Calculated properties

[AM05] orthorhombic MnFeSi8 (No. 65) (remark: doubtful: it includes the strain energy of another functional's geometry): energy of mixing from FeSi4 and MnSi4 in the I4/mmm structure = 1.041 meV/atom